First-principles data

Task: estimate the r2SCAN meta-GGA result for the (10-10) surface plane of Pd2LaMgGe2 [P-3m1] (thickness t = 3.7 Å).
Answer: WF 4.13 eV

Task: estimate the r2SCAN+D3(BJ)-ATM result for the (001) surface plane of VFrTe2 [C2/c] (thickness t = 11.3 Å).
Answer: WF 4.10 eV

Task: estimate the r2SCAN+SOC result for the (100) surface plane of Ga2AgPt2 [P4/mbm] (thickness t = 11.1 Å).
Answer: WF 4.94 eV

Q: What does GGA-PBEsol give for the (010) surface of VCoGe [Pnma] (5.5 Å film)?
A: The WF is 4.71 eV.